Calculations on the band of the symmetric Si-H stretch of SiH2 bonded to Cl and O (one mode per cell) at the reacting site after the step O-SiMe3* + SiH2Cl2 → O-SiH2Cl* + SiMe3Cl (earlier: SiMe3(NMe2) binds at O-H and loses NMe2 as HNMe2) on hydroxylated α-cristobalite SiO2(101) (single silanols, 4.9 OH/nm²) (computational cell 1.6 nm² in area) with r2SCAN+rVV10 (remark: the product may have lower forms) yield a mean length of the stretching bonds of 1.472 Å and a Cartesian force constant between the bond's two atoms (along the bond) of 17.6 eV/Å².